{"formula": "K4InI5", "sg": "No. 87", "xc": "PET-MAD-S 1.6+D3(BJ) (machine-learned potential)", "shear modulus (Hill average) [GPa]": 6.69, "Young's modulus (Hill average) [GPa]": 17.30, "elastic constant C11 [GPa]": 31.51, "elastic constant C12 [GPa]": 7.25, "elastic constant C13 [GPa]": 2.49, "elastic constant C33 [GPa]": 37.29}
{"formula": "LaCuAs", "sg": "No. 194", "xc": "PET-MAD-S 1.6 (machine-learned potential)", "shear modulus (Hill average) [GPa]": 41.37, "Young's modulus (Hill average) [GPa]": 105.9, "elastic constant C11 [GPa]": 149.2, "elastic constant C12 [GPa]": 63.34, "elastic constant C13 [GPa]": 52.23, "elastic constant C33 [GPa]": 102.9}
{"formula": "Ba2Sr2O3", "sg": "No. 35", "xc": "MACE-MPA-0+D3(BJ) (machine-learned potential)", "shear modulus (Hill average) [GPa]": 8.87, "Young's modulus (Hill average) [GPa]": 24.04, "highest zone-centre vibration of the computed cell [cm⁻¹]": 345.8, "energy of mixing from Ba4O3 and Sr4O3 in the P-43m structure [meV/atom]": 1.337, "Poisson's ratio (Hill average)": 0.356, "longitudinal speed of sound in a polycrystal [km/s]": 3.118}
{"formula": "Pb3SiO6", "sg": "No. 148", "xc": "GGA-PBEsol", "shear modulus (Hill average) [GPa]": 49.03, "Young's modulus (Hill average) [GPa]": 131.0, "elastic constant C11 [GPa]": 184.1, "elastic constant C12 [GPa]": 98.46, "elastic constant C13 [GPa]": 98.03}
{"formula": "MgCd2ZnS3O", "sg": "No. 6", "xc": "MACE-MPA-0 (machine-learned potential)", "shear modulus (Hill average) [GPa]": 19.89, "Young's modulus (Hill average) [GPa]": 53.85, "highest zone-centre vibration of the computed cell [cm⁻¹]": 476.9, "energy of mixing from MgCd2ZnO4 and MgCd2ZnS4 in the Pm structure [meV/atom]": 44.25, "Poisson's ratio (Hill average)": 0.353, "longitudinal speed of sound in a polycrystal [km/s]": 4.575}
{"formula": "Ba2ScTaO6", "sg": "No. 123", "xc": "MACE-MPA-0 (machine-learned potential)", "shear modulus (Hill average) [GPa]": 91.73, "Young's modulus (Hill average) [GPa]": 227.0, "elastic constant C11 [GPa]": 265.4, "elastic constant C12 [GPa]": 75.10, "elastic constant C13 [GPa]": 84.49, "elastic constant C33 [GPa]": 278.2}
{"formula": "K2MgCdAs2", "sg": "No. 115", "xc": "GGA-PBEsol", "shear modulus (Hill average) [GPa]": 18.65, "Young's modulus (Hill average) [GPa]": 46.17, "elastic constant C11 [GPa]": 70.30, "elastic constant C12 [GPa]": 9.55, "elastic constant C13 [GPa]": 16.33}
{"formula": "LaSc2Al3", "sg": "No. 123", "xc": "PET-OMat-S (machine-learned potential)", "shear modulus (Hill average) [GPa]": 30.11, "Young's modulus (Hill average) [GPa]": 78.48, "elastic constant C11 [GPa]": 72.36, "elastic constant C12 [GPa]": 63.97, "elastic constant C13 [GPa]": 58.55, "elastic constant C33 [GPa]": 93.71}
{"formula": "In2Al3GaP4Sb2", "sg": "No. 8", "xc": "GGA-PBEsol", "shear modulus (Hill average) [GPa]": 33.08, "Young's modulus (Hill average) [GPa]": 84.74, "highest zone-centre vibration of the computed cell [cm⁻¹]": 414.1, "energy of mixing from InGa2P2Sb and InAl2P2Sb in the Cm structure [meV/atom]": 1.831, "Poisson's ratio (Hill average)": 0.281, "Vickers hardness (empirical estimate) [GPa]": 4.994}
{"formula": "ScGa6AlN8", "sg": "No. 111", "xc": "PET-OMAD-S (machine-learned potential)", "shear modulus (Hill average) [GPa]": 83.65, "Young's modulus (Hill average) [GPa]": 216.4, "elastic constant C11 [GPa]": 245.5, "elastic constant C12 [GPa]": 139.3, "elastic constant C13 [GPa]": 139.8, "elastic constant C33 [GPa]": 246.2}
{"formula": "Mg3BN3", "sg": "No. 123", "xc": "LDA", "shear modulus (Hill average) [GPa]": 53.97, "Young's modulus (Hill average) [GPa]": 142.2, "elastic constant C11 [GPa]": 301.1, "elastic constant C12 [GPa]": 28.42, "elastic constant C13 [GPa]": 55.13}
{"formula": "RuPtGeSi", "sg": "No. 26", "xc": "MACE-MPA-0 (machine-learned potential)", "shear modulus (Hill average) [GPa]": 65.84, "Young's modulus (Hill average) [GPa]": 174.0, "Poisson's ratio (Hill average)": 0.321, "longitudinal speed of sound in a polycrystal [km/s]": 4.808, "transverse speed of sound in a polycrystal [km/s]": 2.468, "elastic Debye temperature [K]": 331.9}